DFT results

niobium fluoride Nb₃F₈ in No. 164
functional: r2SCAN+rVV10
highest magnetic moment on any atom: 0.15 μB